When the band of the O-C stretch of CH3 bonded to O (the 2nd highest in wavenumber of 3 such; one mode per cell) at the reacting site before the step O-Hf(OMe)3* + H2S → O-Hf(OMe)2(SH)* + MeOH (earlier: Hf(OMe)4 monomer binds at O-H and loses OMe as MeOH) on hydroxylated α-cristobalite SiO2(101) (single silanols, 4.9 OH/nm²) (cell area 1.6 nm²) is calculated with GGA-PBEsol (remark: such values missed their lab check in r2SCAN+rVV10), the harmonic wavenumber is 1104 cm-1.